DFT results

| crystal | system | theory | ZPVE correction to ΔE‡ referenced to the adsorbed reactants [eV] | ΔZPE‡ relative to the separated reactants [eV] | vibrational zero-point contribution to the adsorption energy ΔE_ads in the pre-reaction complex [eV] | ΔZPVE from isolated reactants to isolated products [eV] |
|---|---|---|---|---|---|---|
| α-cristobalite SiO2(101) with 4.9 single silanols per nm² | reaction Ge-O-H* + SiH(NMe2)3 → Ge-O-SiH(NMe2)2* + HNMe2 (next cycle's ligand exchange; following O-H* + GeCl4 → O-GeCl3* + HCl and then O-GeCl3* + H2O → O-GeCl2(OH)* + HCl and then O-GeCl2(OH)* + H2O → O-GeCl(OH)2* + HCl and then O-GeCl(OH)2* + H2O → O-Ge(OH)3* + HCl; the grafted Ge is bonded to one O of the surface), 1.63 nm² cell | r2SCAN+rVV10 | 0.06 | 0.09 | 0.03 | -0.01 |